Simulation summary

Within HSE06 on r2SCAN geometries, an O atom (bonded to 1 In, 1 Ga and 2 Zn; 2.67 Å from the defect) at an O vacancy (charge +2; the missing O was bonded to 2 In and 1 Ga; nearest metals In at 2.2 Å, Ga at 2.7 Å, Zn at 2.7 Å, In at 2.7 Å and Zn at 3.0 Å) in amorphous oxide with a metal composition of In:Ga:Zn = 2:1:1 (remark: such values missed their lab check; a learned potential made the glass) is found to have a quadrupole coupling C_Q of ¹⁷O of -1.78 MHz.